DFT results

GaOY (space group Cmcm) / r2SCAN+rVV10, for the best-conducting or the mean polarisation / lowest plasmon energy (best-conducting or mean polarization) 2.43 eV
RuTh₃ (space group Cmcm), wavelength: 633, thickness: 10 / PBEsol, for the best-conducting or the mean polarisation / lowest plasmon energy (best-conducting or mean polarization) 12.70 eV
ZrSnTe (space group P4/nmm), wavelength: 633, thickness: 10 / r2SCAN+rVV10, for the best-conducting or the mean polarisation / lowest plasmon energy (best-conducting or mean polarization) 17.39 eV
CoPZr₄ (space group P4/mcc) / r2SCAN+rVV10, for the best-conducting or the mean polarisation / lowest plasmon energy (best-conducting or mean polarization) 17.73 eV
AlMgPd₂ (space group Fm-3m) / r2SCAN, for the best-conducting or the mean polarisation / lowest plasmon energy (best-conducting or mean polarization) 15.93 eV
ClKTl (space group Cmcm) / r2SCAN+rVV10, for the best-conducting or the mean polarisation / lowest plasmon energy (best-conducting or mean polarization) 4.09 eV
Pd₂SbTe (space group P-6m2) / r2SCAN, for the best-conducting or the mean polarisation / lowest plasmon energy (best-conducting or mean polarization) 16.89 eV
1T-NbSe2 (space group P-3m1) / r2SCAN, for the best-conducting or the mean polarisation / lowest plasmon energy (best-conducting or mean polarization) 20.40 eV